DFT results

formula; symmetry; system; theory; result; experiment
V5B2Si; I4/mcm; +3% uniaxial deformation along [110]; DFT (r2SCAN); "DOS near E_F (about ±0.4 eV) 0.444 states/eV per atom; strain-induced change in total energy 12.51 meV per atom; uniaxial stress σ (positive in tension) 11.83 GPa"; -
SnSO5; Pnma; -; SevenNet-0 (machine-learned potential); lowest ω_opt(Γ) (< 0 if imaginary) -146.2 cm⁻¹; -
Zn2SeTe; P2; -; r2SCAN+rVV10; computed band gap 1.03 eV; ZnSe0.5Te0.5 (alloy, F-43m): band gap 2.12 eV
CaCrSnO5; C2/c; -; PBE+U; "cell parameter a 7.023 Å; b-axis length 9.270 Å; unit-cell parameter c 7.388 Å; lattice angle β of the conventional cell 115.5 degrees"; -